Simulation summary

1. the reaction AlH3Cl* → AlH3* + Cl* on Al-terminated RuAl(100): RPBE//rev-vdW-DF2 (remark: this method puts whole depositions too far uphill) ΔE_rxn (species adsorbed separately) 0.30 eV
2. amorphous WO3 with 4.1 OH per nm² (a model of tungsten's native oxide), reaction MoCl5 → MoCl4* + Cl* at a full inhibitor layer of bis(dimethylamino)dimethylsilane (bound by SiMe2(NMe2)2 + 2 H* → SiC4H13N* + C2H7N; 2.0 per nm²), less one molecule per cell,, 1.46 nm² cell: optB88-vdW//r2SCAN+rVV10 (remark: not checked against measurements; one patch of a glass that a learned potential made) energy change of reaction from isolated reactants to adsorbed products -1.37 eV
3. elementary step cyclo[CH2CH2CH2CHCH]* → cyclo[CH2CH2CHCHCH]* + H* on the Mo(321) surface: RPBE//rev-vdW-DF2 (remark: not checked against measurements) ΔE_rxn (species adsorbed separately) -0.52 eV
4. amorphous SiO2 with 4.1 OH per nm², reaction O-H* + SiH2(NEt2)2 → O-SiH(NEt2)2* + H2 (SiH2(NEt2)2 = bis(diethylamino)silane), 1.45 nm² cell: HSE06-D3(BJ)//r2SCAN+rVV10 (remark: not checked against measurements; one patch of a glass that a learned potential made; the slab has a lower form) energy change of reaction from isolated reactants to adsorbed products -2.04 eV, ΔE_rxn (separated reactants → separated products) -1.96 eV, reaction energy for desorption of the gaseous product 0.08 eV
5. AlI(a) → Al(a) + I(a) dissociation step on the Cu(111) facet: r2SCAN+rVV10//rev-vdW-DF2 (remark: this method puts whole depositions too far uphill) ΔE_rxn (species adsorbed separately) 0.15 eV
6. the reaction chain-C6* → CCCC* + C2* on Si-terminated IrSi(011) (axes b < a < c), chain-C6: a chain of bare carbon atoms: optB88-vdW//rev-vdW-DF2 (remark: not checked against measurements) ΔE_rxn (species adsorbed separately) 0.66 eV
7. AlH2F* dissociation to AlHF* + H* at the (0001) surface of ruthenium: RPBE//rev-vdW-DF2 (remark: this method puts whole depositions too far uphill) ΔE_rxn (species adsorbed separately) -0.03 eV
8. splitting of chemisorbed or physisorbed Si(CH3)(CHCH2) into SiCHCH2* + CH3* on aluminum-terminated θ-CuAl2(001): optB88-vdW//rev-vdW-DF2 (remark: not checked against measurements) ΔE_rxn (species adsorbed separately) 0.51 eV
9. reaction Ta((CH3)3CN)(N(CH3)2)3* → Ta((CH3)3CN)(CH3NCH2)(N(CH3)2)2* + H* on Al-terminated Al3Ta(110): RPBE//rev-vdW-DF2 (remark: this method puts whole depositions too far uphill) ΔE_rxn (species adsorbed separately) 0.14 eV
10. Ti(NH2)Cl4* dissociation into TiCl4* and NH2* on the N/Ti-terminated TiN(100) surface: optB88-vdW//rev-vdW-DF2 (remark: this method puts whole depositions too far uphill) ΔE_rxn (species adsorbed separately) -0.03 eV
11. borophosphosilicate glass (Si28B6P4O75, B:P:Si = 3:2:14), reaction P-O + HF → P-F + H-O of one molecule with one P-O bond, at a representative 1.56 Å P–O bond, attacked P coordinated by 4 O, leaving O by 1 P and 1 Si, P–O–Si angle 134°: r2SCAN on r2SCAN+rVV10 geometries (remark: the same calculation in r2SCAN+rVV10 missed its lab check on reaction energies; the glass is a bond-switching model) ΔE_r with respect to the isolated gas molecule and the empty glass host (exothermic if < 0) 0.52 eV
12. clean Si(001)-2×1, calculated in a cell of four dimers, reaction Ge2H6(g) → GeH3* + GeH3* (dissociative adsorption; the two halves go to facing atoms of two dimer rows) at whichever two nearby dimer atoms give the lowest path (bare Si and bare Si), 1.18 nm² cell: HSE06-D3(BJ)//r2SCAN+rVV10 (remark: not checked against measurements; a state with two lone dangling bonds may have a lower, spin-polarized form; its electronic state is in doubt) reaction energy relative to the separated reactants -2.38 eV